Simulation summary

## AlB2-type niobium diboride, (10-10) plane strained biaxially by -0.8%
PET-OMAD-S (machine-learned potential) results
volume: 9 Å³/atom

## ordered PbSe₀.₈Te₀.₂ [R-3m, No. 166], (0001) plane strained biaxially by +2%
r2SCAN+rVV10 results
volume: 30 Å³/atom